Ziman's formula (on r2SCAN's electron-phonon coupling, with PBEsol's spin-orbit correction) gives Zr4B2BiS (No. 187) (spin-orbit: if heavy) a temperature coefficient of the phonon-limited resistivity at 300 K (r2SCAN, with any spin-orbit correction) of 0.397 % per K.